Calculated properties

[PBEsol (partly with r²SCAN force constants) + T-matrix and Boltzmann transport] wurtzite AlN in P63mc, interstitial Cr, charge +3, 3 unpaired electrons, no free-carrier scattering, 1e20 defects/cm³, averaged over directions (remark: the same calculation in r2SCAN missed its lab check on dopants that give free carriers; the defect's scattering is probably a little low; leaves out scattering by the defect's spin or reorientation): κL (300 K, boundary MFP 20 nm) = 23.9 W/m-K, κL (300 K, boundary MFP 100 nm) = 45.4 W/m-K, κL (300 K, boundary MFP 1000 nm) = 75.8 W/m-K
[r²SCAN] disilicon dinitride oxide in Cmc21, nearest-neighbor P_Si–C_N pair, minimum-energy configuration at every charge state (remark: the supercell may bias an open shell's anisotropy; not checked against measurements): lowest of the three principal elastic dipole components, charge +1, Fermi level pinned to the VBM (positive = lattice dilation) = -6.0 eV, intermediate principal component of the defect elastic dipole in charge state +1, Fermi energy at the valence-band maximum, positive for a defect that expands the host = -1.1 eV, P_max(q = +1, EF = E_VBM), largest eigenvalue of the elastic dipole tensor (positive = expansion) = -0.8 eV
[LAK on r²SCAN geometries] wurtzite CdSe (P6₃mc) in which 2.78% of the Cd sites hold In, a dopant density of 4.9×10²⁰ cm⁻³, neutral dopants in a periodic supercell, lattice constants fixed at the undoped r2SCAN+rVV10 values, without SOC (remark: not checked against measurements): Fermi level relative to the conduction band minimum = 0.965 eV
[G0W0@ωB97X-D3(BJ)//ωB97X-D3(BJ)] gaseous CH2Cl2, name: dichloromethane (remark: not checked against measurements): EB of occupied level 6 (numbered from the HOMO, degenerate levels grouped) = 21.8 eV, EB of occupied level 7 (numbered from the HOMO, degenerate levels grouped) = 25.3 eV, EB of occupied level 8 (numbered from the HOMO, degenerate levels grouped) = 28.2 eV